## aqueous cleavage of the Si-O bond of Si(OH)2-O in the ring Si(OH)2O(SiH2O)4 (a cluster model of SiO2) by HF with H3O⁺, 1 M pre-complexed etchant, +3 explicit H2O, associative route, alternative to the lowest route found
ωB97M-V/SMD//B3LYP-D4 results
remark: this method missed its lab check
Gibbs energy barrier at 25 °C (largest rise from the reactants or any minimum reached first): 63.5 kJ/mol

## the aqueous cleavage of the Ge-Ge bond of GeH(GeH3)2-GeH3 (a cluster model of germanium) by OH⁻, 3 further explicit waters, etchant at 1 mol/L, direct path with no adduct
r²SCAN-D4/SMD//B3LYP-D4 results
remark: this method missed its lab check; ωB97M-V's barriers for Ge and SiGe are far above those from measured etch rates
Gibbs energy barrier at 25 °C (largest rise from the reactants or any minimum reached first): 99.8 kJ/mol
log10 of the Eyring rate per bond in s⁻¹ (25 °C, 1 mol/L of etchant): -4.7

## acid hydrolysis of the Si–N bond of Si(OH)2-NH in the Si(OH)2NH(SiH2NH) ring (silicon nitride cluster model) with H3O⁺ in aqueous solution, associative alternative to the lowest reaction path identified, at 1 M etchant with 3 more explicit waters
DLPNO-CCSD(T)/CBS//B3LYP-D4 plus ωB97M-V/SMD solvation results
remark: this method missed its lab check; the vibrations don't confirm a saddle; ωB97M-V's Si-N barriers are far below those from measured etch rates
Gibbs energy barrier at 25 °C (largest rise from the reactants or any minimum reached first): 11.2 kJ/mol

## aqueous oxidation of the Si-Si bond of Si(OSiH3)(SiH3)2-SiH3 (a cluster model of silicon under its native oxide) by H2O2, 3 additional explicit water molecules, 1 M etchant, stepwise oxidation
LC-ωPBE-D3(BJ)/SMD//B3LYP-D4 results
remark: this method missed its lab check
Gibbs energy barrier at 25 °C (largest rise from the reactants or any minimum reached first): 128.0 kJ/mol
log10 of the Eyring rate per bond in s⁻¹ (25 °C, 1 mol/L of etchant): -9.6

## aqueous oxidation of the Si-C bond of Si(OH)3-CH3 (a cluster model of a low-k organosilicate) by peracetic acid, 3 additional explicit water molecules, 1 M etchant, stepwise oxidation
ωB97M-V/SMD//B3LYP-D4 results
remark: this method missed its lab check; probably too high, as this functional overestimates saddles with a long O-O bond
Gibbs energy barrier at 25 °C (largest rise from the reactants or any minimum reached first): 160.8 kJ/mol
log10 of the Eyring rate per bond in s⁻¹ (25 °C, 1 mol/L of etchant): -15.4
log10 of the second-order Eyring rate constant per bond in L mol⁻¹ s⁻¹ (25 °C, dilute limit): -15.4

## aq. HO2⁻ oxidation of SiH3-GeH3 (Si-Ge bond, cluster model for SiGe), 3 additional explicit water molecules, 1 M etchant, stepwise oxidation
PBE0-D3(BJ)/SMD//B3LYP-D4 results
remark: this method missed its lab check; ωB97M-V's barriers for Ge and SiGe are far above those from measured etch rates
Gibbs energy barrier at 25 °C (largest rise from the reactants or any minimum reached first): 42.1 kJ/mol
log10 of the Eyring rate per bond in s⁻¹ (25 °C, 1 mol/L of etchant): 5.4

## borosilicate glass B-O scission by NH3 (aqueous, cluster model B(OH)2-OSi(OH)3), associative alternative to the lowest reaction path identified, at 1 M etchant with 3 more explicit waters
PBE0-D3(BJ)/SMD//B3LYP-D4 results
remark: this method missed its lab check
Gibbs energy barrier at 25 °C (largest rise from the reactants or any minimum reached first): 96.3 kJ/mol

## breaking of the Si-N bond in a cluster model of SiCN, Si(NH2)3-NHCH3, on reaction with OH⁻ in the aqueous phase, plus 3 explicit H2O, etchant conc. 1 M, proceeding associatively
DLPNO-CCSD(T)/CBS//B3LYP-D4 plus ωB97M-V/SMD solvation results
remark: this method missed its lab check; ωB97M-V's Si-N barriers are far below those from measured etch rates
Gibbs energy barrier at 25 °C (largest rise from the reactants or any minimum reached first): 80.0 kJ/mol
log10 of the Eyring rate per bond in s⁻¹ (25 °C, 1 mol/L of etchant): -1.2